{"compound": "chlorine substituting for tungsten at the (211) twin boundary in C11b WSi₂", "system": "substituted for W where the boundary is most open, one solute atom per 0.85 nm² of grain boundary", "method": "r²SCAN", "remark": "not checked against measurements", "solute binding energy relative to a substitutional site in bulk WSi₂, negative if bound [eV]": -1.29}
{"compound": "As substituting for Si at the coincidence interface of tetragonal WSi2(110) with N-terminated TiN(111)", "system": "substituting on the most open Si site, one solute atom per 0.71 nm², matched at 4:9 surface cells, rotated by 0.2°, TiN strained by 1.2% and 0.4%", "method": "r²SCAN", "remark": "not checked against measurements; an idealized interface, with no sites tried inside the TiN", "solute binding energy relative to a substitutional site in bulk WSi₂, negative if bound [eV]": -0.96}